Computed values

| Formula | Space group | Case | Functional | Ionization potential (IP) [eV] |
|---|---|---|---|---|
| rhombohedral BaGe7P12 | R-3, no. 148 | (10-11) surface, terminated by Ba over Ge, from the bulk band edges | HSE06 hybrid DFT | 3.7 |
| tetragonal Cu2GaBSe4 | I-4, no. 82 | (101) surface, terminated by Cu over Se, from the bulk band edges | r2SCAN meta-GGA | 5.0 |